Computed values

Calculations on the LuNi(010) surface in Pnma (6.0 Å film) with HSE06 (remark: doubtful: it includes the strain energy of another functional's geometry) yield a surface formation energy of 1.39 J/m2.

Calculations on the (100) surface of SrNi2P2 in I4/mmm (15.6 Å film) with r2SCAN yield a mean NN distance of 2.390 angstrom, a z_max − z_min of the slab's atomic positions of 13.95 angstrom and a minimum interatomic distance of 2.127 angstrom.

Calculations on a Pd atom occupying a Si lattice site (Pd_Si) in β-silicon nitride (1 in 18) with HSE06 yield a lattice parameter along the a axis of 7.571 angstrom, a c-axis length of 2.931 angstrom, an average of the 4 shortest interatomic distances from the doping site of 1.972 angstrom and a volume change per atom of 1.511 %.

Calculations on the Mg2NiO3(11-20) surface in P-3m1 (7.5 Å film) with r2SCAN yield a maximum local spin moment of 1.674 Bohr magnetons.

Calculations on the (11-20) surface of SrPdSb in P-6m2 (9.1 Å film) with TASK yield an electron work function of 3.51 eV.

Calculations on the post-perovskite calcium tin oxide(110) surface (6.0 Å film) with PBEsol yield a conduction band minimum below the vacuum level of 3.42 eV.

Calculations on a Cd atom occupying a Mg lattice site (Cd_Mg) in MgZnAl in P-62m (11.1% Cd) with r2SCAN yield a DOS within ~0.4 eV of EF of 0.312 states/eV per atom.

With r2SCAN, we obtain for the Hf4CN3(110) surface in P4/mmm (6.8 Å film) a calculated band gap of 0.00 eV.

Calculations on a thin film exposing the (010) face of Cs4PtO4 (about 13 Å thick (on the ordered crystal's own axes)) with r2SCAN yield an electron work function of 3.35 eV.

Calculations on ordered HfPtSe1.5Te2.5 in P1 with r²SCAN+rVV10 yield a DOS within ~0.4 eV of EF of 0.173 states/eV per atom.

With r²SCAN+SOC, we obtain for TiNb2Mo5 in I4/mmm (remark: doubtful: it includes the strain energy of another functional's geometry) a ΔEf of -0.11 eV atom⁻¹.

With r²SCAN+rVV10, we obtain for the YLuS3(110) surface in Cmcm (3.6 Å film) a conduction band minimum below the vacuum level of 4.45 eV.

With HSE06, we obtain for the (110) surface of KTaN2 in I-42d (4.1 Å film) a surface formation energy of 1.73 J/m2.

With PBEsol, we obtain for SrCo2Ga2 in P4/nmm an atomic volume of 16.9 Å3/atom.

With r2SCAN, we obtain for a Se atom occupying an I lattice site (Se_I) in Ac3O4I in P4/mmm (1 in 4) an energy of substitution of 2.21 eV.

Calculations on the Sc2Zr2Ag(110) surface in I4/mmm (4.5 Å film) with HSE06 yield a calculated band gap of 0.00 eV.